Calculations on B2 CaHg with HSE06 yield an elastic constant C44 of 30.97 GPa, a Poisson's ratio (Hill average) of 0.223, a longitudinal speed of sound in a polycrystal of 3.136 km/s, a transverse speed of sound in a polycrystal of 1.873 km/s and an elastic Debye temperature of 205.3 K.